Calculations on TiCrLaBaO6 (space group #216) with r²SCAN+U yield a net magnetic moment μ of 0.00 Bohr magnetons per atom.